Simulation summary

| formula | symmetry | functional | result |
|---|---|---|---|
| ordered K0.5Na0.5O3 | P-1 | r²SCAN shifted to the HSE06 gap | onset of direct absorption at 10 per μm 1.42 eV; efficiency of an ideal solar cell 0.5 μm thick by direct absorption 31.7 % |
| Mg3PbRb4F12 | Im-3m | r²SCAN shifted to the HSE06 gap | onset of direct absorption at 10 per μm 7.06 eV; direct absorption at 589 nm 0.00 per μm; efficiency of an ideal solar cell 0.5 μm thick by direct absorption 0.0 % |